DFT results

Ti diffusing along the Σ7 (321) grain boundary with symmetric tilt about [$\bar{1}$11] in face-centred cubic Al by PBEsol (remark: the same calculation in r2SCAN missed its lab check; metastable, as the host can rebuild around the defect) => ΔE(Ti_Al–V_Al) vs. the lowest-energy Ti configuration there 0.43 eV